* gas-phase ion-pair formation e⁻ + AlMePh → AlPh⁺ + CH3⁻ + e⁻: PBE0-D3(BJ)//ωB97X-D3(BJ) (remark: not checked against measurements) Eth (thermochemical, 0 K) 9.47 eV